Calculated properties

formula; symmetry; case; method; remark; E_f − E_f(C_Si) [eV]
NiSi2; Fm-3m, no. 225; C at a vacancy of Ni near Ni on Si's site; r²SCAN; "not checked against measurements; the real crystal may never be dilute in its defects; may not be converged with the cell's size; may depend on the cell's size"; -0.71